First-principles data

[r2SCAN+rVV10] NiPt₃Ti₄Ge₄ in R3m, neutral Ti vacancy (V_{Ti}) (site 3 of 4), 36-atom supercell, referenced to the pure elements (remark: doubtful: it includes the strain energy of another functional's geometry): defect formation enthalpy ΔHf = 4.64 eV
[DFT (PBEsol)] AlGa₅As₃Sb₃ in Cm, neutral Ga vacancy (V_{Ga}) (site 4 of 5), 36-atom supercell, referenced to the pure elements: defect formation enthalpy ΔHf = 2.60 eV
[DFT (PBEsol)] Al₃FeZr₂ in R3̄m, neutral Zr-on-Fe antisite (Zr_{Fe}), 24-atom supercell, referenced to the pure elements: defect formation enthalpy ΔHf = 0.88 eV
[r2SCAN meta-GGA] PdCs₂H₂ in I4/mmm, neutral H vacancy (V_{H}), 25-atom supercell, referenced to the pure elements: defect formation enthalpy ΔHf = 1.48 eV
[DFT (PBEsol)] InZnCsCl₆ in P312, neutral interstitial F atom (Fᵢ), 27-atom supercell, referenced to the pure elements: defect formation enthalpy ΔHf = -1.00 eV
[DFT (PBEsol)] In₅CoY in P4/mmm, neutral Co vacancy (V_{Co}), 28-atom supercell, referenced to the pure elements: defect formation enthalpy ΔHf = 0.67 eV
[rVV10] VWTa₂S₈ in Pmm2, neutral interstitial F atom (Fᵢ), 24-atom supercell, referenced to the pure elements: defect formation enthalpy ΔHf = -1.55 eV
[PET-MAD-S 1.6 (machine-learned potential)] AlPd₅Ta in P4/mmm, neutral Pd-on-Ta antisite (Pd_{Ta}), 28-atom supercell, referenced to the pure elements: defect formation enthalpy ΔHf = 0.68 eV
[r2SCAN+rVV10] FeK₂O₆I in Fm3̄m, neutral I vacancy (V_{I}), 40-atom supercell, referenced to the pure elements (remark: not the ground state): defect formation enthalpy ΔHf = 8.41 eV
[DFT (PBEsol)] CaAg2SnS4 in I-42m, neutral Ca interstitial, 32-atom cell, from the pure elements: defect formation enthalpy ΔHf = -2.18 eV
[DFT-LDA] AlGaIn₂P₄ in P3m1, neutral Al-on-In antisite (Al_{In}) (site 1 of 2), 32-atom supercell, referenced to the pure elements (remark: doubtful: it includes the strain energy of another functional's geometry): defect formation enthalpy ΔHf = -0.80 eV
[MS1] FrHO in Cmc2₁, neutral O interstitial (Oᵢ), 36-atom supercell, referenced to the pure elements (remark: doubtful: it includes the strain energy of another functional's geometry): defect formation enthalpy ΔHf = 2.10 eV
[r2SCAN-L] Al₃RhNb₂ in P6₃/mmc, neutral Al vacancy (V_{Al}), 36-atom supercell, referenced to the pure elements (remark: doubtful: it includes the strain energy of another functional's geometry): defect formation enthalpy ΔHf = 2.93 eV
[DFT (PBEsol)] La6In2Al in P31m, neutral In vacancy, 27-atom cell, from the pure elements: defect formation enthalpy ΔHf = 1.77 eV
[r2SCAN+D3(BJ)-ATM] La5Rh2Bi in Fmmm, neutral Rh-on-Bi antisite, 32-atom cell, from the pure elements: defect formation enthalpy ΔHf = 1.57 eV
[HSE06 hybrid DFT] Y2MnIr4Si3 in P-4m2, neutral Ir vacancy (site 1 of 3), 30-atom cell, from the pure elements (remark: not the ground state; doubtful: it includes the strain energy of another functional's geometry): defect formation enthalpy ΔHf = 3.09 eV
[r2SCAN meta-GGA] In₄Ba₉ in P1̄, neutral Ba vacancy (V_{Ba}) (3-fold site), 26-atom supercell, In-rich conditions: defect formation enthalpy ΔHf = 0.57 eV
[MACE-MPA-0 (machine-learned potential)] PdNaPS₄ in Fmmm, neutral P-on-S antisite (P_{S}), 28-atom supercell, referenced to the pure elements: defect formation enthalpy ΔHf = 1.64 eV
[r2SCAN+D3(BJ)] PdTa₂Ti₅ in Fmm2, neutral Ta vacancy (V_{Ta}), 32-atom supercell, referenced to the pure elements: defect formation enthalpy ΔHf = 1.67 eV
[N12] BSF in Amm2, neutral interstitial Li atom (Liᵢ), 24-atom supercell, referenced to the pure elements (remark: doubtful: it includes the strain energy of another functional's geometry): defect formation enthalpy ΔHf = -0.32 eV
[r2SCAN meta-GGA] MoTiCN in P3̄m1, neutral Ti vacancy (V_{Ti}) (next to 6 N), 32-atom supercell, referenced to the pure elements: defect formation enthalpy ΔHf = 2.57 eV
[r2SCAN meta-GGA] Ga₆Fe₆Y in Immm, neutral Fe-on-Ga antisite (Fe_{Ga}) (site 2 of 3), 26-atom supercell, referenced to the pure elements: defect formation enthalpy ΔHf = 0.91 eV
[r2SCAN meta-GGA] Al₄PAsSb₂ in R3m, neutral Sb-on-Al antisite (Sb_{Al}) (next to 1 As and 3 P), 32-atom supercell, referenced to the pure elements: defect formation enthalpy ΔHf = 2.34 eV
[r2SCAN meta-GGA] Hf₂Ti₅C₂N₅ in P1̄, neutral N vacancy (V_{N}) (next to 3 Hf and 3 Ti), 28-atom supercell, referenced to the pure elements (remark: doubtful): defect formation enthalpy ΔHf = 3.30 eV